Computed values

trigonal CaMn₂Nb₃O₉ in P3c1 by r2SCAN meta-GGA -> formation energy per atom -2.6 eV atom⁻¹
triclinic MnGaV₂O₈ in P1̄ by r2SCAN+U -> formation energy per atom -2.2 eV atom⁻¹